DFT results

AgZnInS3 (Cm) by DFT (PBEsol) → VRH shear modulus G 20.95 GPa, polycrystalline Young's modulus (Hill) 56.95 GPa, ν_H 0.359, speed of sound (longitudinal, polycrystalline) 4.461 km s⁻¹, speed of sound (shear waves, polycrystal) 2.091 km s⁻¹
intermetallic ZrHfSn (P4/nmm) by PET-MAD-S 1.6 (machine-learned potential) → VRH shear modulus G 48.37 GPa, polycrystalline Young's modulus (Hill) 125.8 GPa, second-order elastic constant C11 131.7 GPa, second-order elastic constant C12 95.96 GPa, second-order elastic constant C13 70.67 GPa, second-order elastic constant C33 217.8 GPa
yttrium zinc germanide YZn2Ge2 (P-3m1) by MACE-MPA-0 (machine-learned potential) → VRH shear modulus G 22.61 GPa, polycrystalline Young's modulus (Hill) 61.29 GPa, second-order elastic constant C11 128.9 GPa, second-order elastic constant C12 39.98 GPa, second-order elastic constant C13 43.82 GPa, second-order elastic constant C33 122.8 GPa
intermetallic WPt4Al3 (P4/mmm) by PET-OMat-S (machine-learned potential) → VRH shear modulus G 66.86 GPa, polycrystalline Young's modulus (Hill) 181.1 GPa, second-order elastic constant C11 307.9 GPa, second-order elastic constant C12 138.1 GPa, second-order elastic constant C13 175.6 GPa, second-order elastic constant C33 266.9 GPa
MgAu2SiSe4 (Pmn2_1) by PET-MAD-S 1.6 (machine-learned potential) → VRH shear modulus G 11.06 GPa, polycrystalline Young's modulus (Hill) 28.42 GPa, ν_H 0.284, speed of sound (longitudinal, polycrystalline) 2.410 km s⁻¹, speed of sound (shear waves, polycrystal) 1.323 km s⁻¹, Debye characteristic temperature from elastic data 150.1 K
HfTiN2S (I4mm) by PET-OMAD-S (machine-learned potential) → VRH shear modulus G 23.61 GPa, polycrystalline Young's modulus (Hill) 66.82 GPa, second-order elastic constant C11 161.4 GPa, second-order elastic constant C12 116.6 GPa, second-order elastic constant C13 101.8 GPa, second-order elastic constant C33 225.4 GPa
BaSrSbCl (R3m) by PET-MAD-S 1.6 (machine-learned potential) → VRH shear modulus G 13.72 GPa, polycrystalline Young's modulus (Hill) 34.72 GPa, second-order elastic constant C11 44.76 GPa, second-order elastic constant C12 18.86 GPa, second-order elastic constant C13 14.47 GPa, second-order elastic constant C33 37.85 GPa
cesium silver telluride CsAgTe (P-6m2) by PET-OMAD-S (machine-learned potential) → VRH shear modulus G 13.75 GPa, polycrystalline Young's modulus (Hill) 34.76 GPa, second-order elastic constant C11 60.80 GPa, second-order elastic constant C12 26.92 GPa, second-order elastic constant C13 9.30 GPa, second-order elastic constant C33 29.77 GPa
ZnSiN2 (P3m1) by MACE-MPA-0 (machine-learned potential) → VRH shear modulus G 87.12 GPa, polycrystalline Young's modulus (Hill) 222.3 GPa, second-order elastic constant C11 289.1 GPa, second-order elastic constant C12 105.1 GPa, second-order elastic constant C13 76.16 GPa, second-order elastic constant C33 401.6 GPa
CaWF6 (Fm-3m) by DFT (PBEsol) → VRH shear modulus G 22.47 GPa, polycrystalline Young's modulus (Hill) 60.13 GPa, second-order elastic constant C11 161.4 GPa, second-order elastic constant C12 12.04 GPa, second-order elastic constant C44 6.95 GPa, ν_H 0.338
intermetallic TaMn4Pt (F-43m) by DFT (PBEsol) → VRH shear modulus G 114.8 GPa, polycrystalline Young's modulus (Hill) 304.4 GPa, second-order elastic constant C11 440.0 GPa, second-order elastic constant C12 215.9 GPa, second-order elastic constant C44 116.7 GPa, ν_H 0.326
CaSb2ZrO6 (R3) by DFT (PBEsol) → VRH shear modulus G 22.97 GPa, polycrystalline Young's modulus (Hill) 55.86 GPa, second-order elastic constant C11 99.73 GPa, second-order elastic constant C12 49.04 GPa, second-order elastic constant C13 3.04 GPa
ScZn3AlO6 (R3m) by PET-MAD-S 1.6+D3(BJ) (machine-learned potential) → VRH shear modulus G 58.25 GPa, polycrystalline Young's modulus (Hill) 157.1 GPa, second-order elastic constant C11 259.1 GPa, second-order elastic constant C12 136.3 GPa, second-order elastic constant C13 117.2 GPa, second-order elastic constant C33 299.9 GPa
Mn3FeAl4 (P4/mmm) by SevenNet-0 (machine-learned potential) → VRH shear modulus G 61.52 GPa, polycrystalline Young's modulus (Hill) 161.8 GPa, second-order elastic constant C11 183.7 GPa, second-order elastic constant C12 123.7 GPa, second-order elastic constant C13 126.8 GPa, second-order elastic constant C33 189.4 GPa
radium thallium tantalum oxide Ra2TlTaO6 (Fm-3m) by DFT (PBEsol) → VRH shear modulus G 63.79 GPa, polycrystalline Young's modulus (Hill) 165.9 GPa, second-order elastic constant C11 217.2 GPa, second-order elastic constant C12 99.07 GPa, second-order elastic constant C44 67.15 GPa
Ta2PdAuAl2 (C2/m) by SevenNet-l3i5 (machine-learned potential) → VRH shear modulus G 62.94 GPa, polycrystalline Young's modulus (Hill) 169.1 GPa, ν_H 0.344, speed of sound (longitudinal, polycrystalline) 4.663 km s⁻¹, speed of sound (shear waves, polycrystal) 2.277 km s⁻¹, Debye characteristic temperature from elastic data 299.7 K
KHCl2 (I4/mcm) by PET-MAD-S 1.6 (machine-learned potential) → VRH shear modulus G 9.80 GPa, polycrystalline Young's modulus (Hill) 24.76 GPa, second-order elastic constant C11 35.60 GPa, second-order elastic constant C12 17.40 GPa, second-order elastic constant C13 9.50 GPa, second-order elastic constant C33 21.62 GPa
intermetallic Zr4AgGa (I422) by MACE-MPA-0 (machine-learned potential) → VRH shear modulus G 21.73 GPa, polycrystalline Young's modulus (Hill) 60.12 GPa, second-order elastic constant C11 106.0 GPa, second-order elastic constant C12 90.91 GPa, second-order elastic constant C13 68.36 GPa, second-order elastic constant C33 108.1 GPa
cesium bismuth oxide Cs2Bi2O5 (P1) by r2SCAN meta-GGA → VRH shear modulus G 12.49 GPa, polycrystalline Young's modulus (Hill) 32.46 GPa, ν_H 0.299, speed of sound (longitudinal, polycrystalline) 2.656 km s⁻¹, speed of sound (shear waves, polycrystal) 1.422 km s⁻¹, Debye characteristic temperature from elastic data 166.7 K
palladium silver selenide Pd5AgSe (P4/mmm) by PET-OMat-S (machine-learned potential) → VRH shear modulus G 36.31 GPa, polycrystalline Young's modulus (Hill) 99.68 GPa, second-order elastic constant C11 166.4 GPa, second-order elastic constant C12 111.7 GPa, second-order elastic constant C13 113.1 GPa, second-order elastic constant C33 165.1 GPa
beryllium zinc cadmium telluride BeZnCdTe3 (Cc) by SevenNet-0 (machine-learned potential) → VRH shear modulus G 13.31 GPa, polycrystalline Young's modulus (Hill) 36.21 GPa, maximum zone-centre vibrational frequency of the computational cell 419.7 1/cm, excess enthalpy over a mechanical mixture of Cc BeCd2Te3 and Cc BeZn2Te3 1.651 meV/atom, ν_H 0.360, speed of sound (longitudinal, polycrystalline) 3.346 km s⁻¹
intermetallic Nb2Ag (P4/nmm) by MACE-MPA-0 (machine-learned potential) → VRH shear modulus G 44.59 GPa, polycrystalline Young's modulus (Hill) 119.3 GPa, second-order elastic constant C11 191.2 GPa, second-order elastic constant C12 117.9 GPa, second-order elastic constant C13 91.23 GPa, second-order elastic constant C33 144.2 GPa
Cd4HgSe2Te3 (Imm2) by DFT (PBEsol) → VRH shear modulus G 14.35 GPa, polycrystalline Young's modulus (Hill) 38.94 GPa, ν_H 0.357, speed of sound (longitudinal, polycrystalline) 3.213 km s⁻¹, speed of sound (shear waves, polycrystal) 1.516 km s⁻¹, Debye characteristic temperature from elastic data 160.5 K
Rb3InI4 (Cmmm) by DFT (PBEsol) → VRH shear modulus G 5.50 GPa, polycrystalline Young's modulus (Hill) 14.41 GPa, ν_H 0.311, speed of sound (longitudinal, polycrystalline) 2.253 km s⁻¹, speed of sound (shear waves, polycrystal) 1.180 km s⁻¹